DFT results

the gas-phase protolysis SiF4 + CH3CH2OH → SiF3OCH2CH3 + HF / PBE0-D3(BJ)//ωB97X-D3(BJ) (remark: the same calculation in ωB97M-V missed its lab check on activation energies) / enthalpic barrier at 298 K from infinitely separated reactants along the singlet reaction path: 66.2 kJ mol⁻¹
gas-phase oxidative addition Ru(PhEt) + HF → RuH(PhEt)F, PhEt: ethylbenzene / PBE0-D3(BJ)//ωB97X-D3(BJ) (ωB97X-V for some structures) (remark: the same calculation in ωB97M-V missed its lab check on activation energies) / Δ‡H at 298 K (triplet PES, referenced to separated reactants): 25.8 kJ mol⁻¹
gas-phase abstraction Ru(cod)(CO)3 + NH2 → Ru(cyclo[CH2CH2CHCHCH2CHCHCH])(CO)3 + NH3, cod: 1,5-cyclooctadiene / ωB97M-V//ωB97X-D3(BJ) (remark: this method missed its lab check on activation energies) / activation enthalpy at 298 K relative to the separated reactants on the doublet surface: 13.4 kJ mol⁻¹
reaction of Ti(OH)2Br2 with H2O to form Ti(OH)3Br and HBr in the gas phase / PW6B95-D3(BJ)//ωB97X-D3(BJ) (remark: the same calculation in ωB97M-V missed its lab check on activation energies) / enthalpic barrier at 298 K from infinitely separated reactants along the singlet reaction path: 25.2 kJ mol⁻¹